First-principles data

TlCrP$_{2}$O$_{8}$ (No. 148) by HSE06 hybrid DFT => theoretical energy band gap 0.00 eV
Cu3Pt3Se8 (R-3m) by r2SCAN meta-GGA => theoretical energy band gap 0.00 eV
MoTaS$_{4}$ (No. 6) by r2SCAN+rVV10 => theoretical energy band gap 0.14 eV
SnNa$_{3}$Si$_{3}$O$_{9}$F (No. 12) by r2SCAN meta-GGA => theoretical energy band gap 4.84 eV
lanthanum aluminum oxide (No. 74) by GW (G0W0 from r2SCAN) => theoretical energy band gap 5.75 eV; vs lab value: LaAlO3 (perovskite): band gap = 5.6 eV (d-state bandgap)
EuCsP$_{4}$O$_{12}$ (No. 14) by HSE06 hybrid DFT => theoretical energy band gap 3.66 eV
C30H40S2 (P-1) by HSE06 hybrid DFT => theoretical energy band gap 3.47 eV
Be$_{2}$CdBaCl$_{8}$ (No. 148) by HSE06 hybrid DFT => theoretical energy band gap 5.62 eV
AgMnSe$_{2}$O$_{8}$ (No. 2) by HSE06 hybrid DFT => theoretical energy band gap 3.01 eV
Cu$_{2}$SbTe$_{2}$ (No. 194) by HSE06 hybrid DFT => theoretical energy band gap 0.00 eV
V$_{3}$BO$_{6}$ (No. 62) by HSE06 hybrid DFT => theoretical energy band gap 2.14 eV
AcY$_{2}$Na$_{3}$S$_{6}$ (No. 12) by HSE06 hybrid DFT => theoretical energy band gap 3.43 eV
ScAgSrTe$_{3}$ (No. 11) by HSE06 hybrid DFT => theoretical energy band gap 1.00 eV
Ga$_{9}$Co$_{2}$Ca$_{3}$ (No. 71) by r2SCAN meta-GGA => theoretical energy band gap 0.00 eV
Ni$_{9}$FeY$_{2}$ (No. 65) by r2SCAN meta-GGA => theoretical energy band gap 0.00 eV
C$_{8}$H$_{10}$BaN$_{2}$O$_{7}$ (No. 15) by HSE06 hybrid DFT => theoretical energy band gap 5.40 eV